* an O vacancy with 2 N in place of 2 O beside it near the interface of amorphous Al2O3 on amorphous InGa3Zn2O8, 0.7 Å into the amorphous Al2O3 from interface 1: r2SCAN (remark: one site in one model; a lower structure may be missing; not checked against measurements) passivation reaction energy (negative if exothermic) exchanging atoms with N2 molecules and O2 molecules (Fermi level at mid-gap of amorphous InGa3Zn2O8) 9.18 eV
* near-interface O vacancy with 2 N substituted for 2 O beside it, for amorphous HfO2 on amorphous In2O3, 5.4 Å into the amorphous HfO2 from interface 1: r2SCAN (remark: one site in one model; a nearby site is lower; a lower state of another sort isn't counted; a lower structure may be missing; the defect moves or rebonds away from this site; includes a wider rearrangement of the stack; an unsure charge correction; not checked against measurements) passivation reaction energy (negative if exothermic) exchanging atoms with N2 molecules and O2 molecules (Fermi level at mid-gap of amorphous In2O3) 5.53 eV